DFT results

Within r²SCANh, CuAu-ordered AlAs$_2$Ga is found to have a net magnetization of 0.00 μB/atom. Within optB86b-vdW, Hf$_3$Se$_2$ (I4/mmm) is found to have a net magnetization of 0.00 μB/atom.